First-principles data

crystal	method	remark	rate per path of hopping in the easiest direction (25 °C) [s⁻¹]	rate per path of hopping in the easiest direction (100 °C) [s⁻¹]
a single Cu adatom on Au(111) under 3% of biaxial tension	transition-state theory on r2SCAN+rVV10	not checked against measurements	4.6e+10	1.1e+11